Calculated properties

[r2SCAN+rVV10] Bi3Ba8AsBr4 (R-3m, rhombohedral): nearest neighbours (Ba–As) = 3.31 Å, nearest neighbours (Ba–Bi) = 3.42 Å, nearest neighbours (Ba–Br) = 3.50 Å
[DFT (r2SCAN)] Nb3Co6Si2 (Im-3m): nearest neighbours (Co–Si) = 2.32 Å, nearest neighbours (Nb–Co) = 2.58 Å